Calculated properties

At the HISS level, N-for-O substitution with extra F near the interface of a-SiO2 capping a-InGaZnO4 (model 2) (z = 3.5 Å into amorphous InGaZnO4, with z = 0 at interface 1) (remark: one site in one model; includes a wider rearrangement of the stack; an unsure charge correction; the same calculation in HSE06 missed its lab check) shows a Fermi level above the amorphous InGaZnO4 VBM at which charge states +6 and +4 have equal formation energy of 1.05 eV.

According to HSE06 hybrid DFT, zinc on the aluminum site near the interface of a-Al2O3 on a-InGaZnO4 (2.0 Å from interface 2 in a-Al2O3, coordinated by 4 O) (remark: one site in one model; a metastable level; the glass itself may hold the carrier; this method missed its lab check) has a Fermi level above the amorphous InGaZnO4 VBM at which charge states 0 and -1 have equal formation energy of 0.95 eV, a CTL (0/-1) depth below the a-InGaZnO4 CBM of 1.67 eV, a Fermi level above the amorphous Al2O3 VBM at which charge states 0 and -1 have equal formation energy of 0.75 eV and a CTL (0/-1) depth below the a-Al2O3 CBM of 4.69 eV.

According to HSE06 hybrid DFT, zinc on the hafnium site near the interface of a-HfO2 on a-InGaZnO4 (1.3 Å from interface 2 in a-HfO2, coordinated by 6 O) (remark: one site in one model; a metastable level; includes a wider rearrangement of the stack; involves a charge at which the stack's own anions bond to each other; this method missed its lab check) has a Fermi level above the amorphous InGaZnO4 VBM at which charge states +2 and +1 have equal formation energy of 1.78 eV, a CTL (+2/+1) depth below the a-InGaZnO4 CBM of 0.85 eV, a Fermi level above the amorphous HfO2 VBM at which charge states +2 and +1 have equal formation energy of 1.28 eV, a CTL (+2/+1) depth below the a-HfO2 CBM of 4.27 eV, a Fermi level above the amorphous InGaZnO4 VBM at which charge states +1 and 0 have equal formation energy of 1.52 eV and a CTL (+1/0) depth below the a-InGaZnO4 CBM of 1.10 eV.